{"compound": "NbWS4", "system": "two-dimensional crystal", "method": "r²SCAN", "density of states within about 0.4 eV of the Fermi energy [states/eV per atom]": 0.393}
{"compound": "WTaS3Se", "space_group": "P3m1", "system": "P on the Se site (P(Se)), site fraction 1/4", "method": "PBE+D3(BJ)", "remark": "doubtful", "density of states within about 0.4 eV of the Fermi energy [states/eV per atom]": 0.472}
{"compound": "La3Pt3Bi4", "space_group": "I-43d", "system": "neutral Pt on the Bi site (Pt(Bi)), simulation box of 40 atoms", "method": "r²SCAN", "density of states within about 0.4 eV of the Fermi energy [states/eV per atom]": 0.718}
{"compound": "TaMoN2", "space_group": "P-3m1", "system": "neutral vacancy on the N sublattice (V(N)), simulation box of 36 atoms", "method": "GGA-PBE", "density of states within about 0.4 eV of the Fermi energy [states/eV per atom]": 0.405}